First-principles data

At the vdW-DF-cx level, Sc2GaAlN4 (Cm) (remark: doubtful: it includes the strain energy of another functional's geometry) shows an energy of mixing from Sc3AlN4 and Ga3AlN4 in the C2/m structure of 27.33 meV/atom.